DFT results

compound & system & theory & remark & result \\
\hline
AsH3/Mo(110), clean surface & associative (non-dissociative) adsorption at 0.89 nm⁻² & rev-vdW-DF2 & the same calculation in r2SCAN+rVV10 missed its lab check; at best metastable, as a reacted form is lower in r2SCAN+rVV10 & adsorption energy E_ads (negative = exothermic) -1.04 eV \\
Si30C10O55H30 supercell representing OSG (SiCOH) with 1 terminal methyl per 3 Si & reaction Si-O + HF → Si-F + H-O of one molecule with one Si-O bond, for one 1.6 Å bond taken as typical, leaving O linking 2 Si at 164°, attacked Si 4-fold coordinated by O, before uptake of the gas molecule & r2SCAN+rVV10 & the glass is a bond-switching model & Bader charge on the attacked Si atom 3.28 e; Bader charge of the leaving oxygen -1.64 e \\